Cs2PdHg2Cl8 in C2/m by WC => atomic volume 26.5 Å³/atom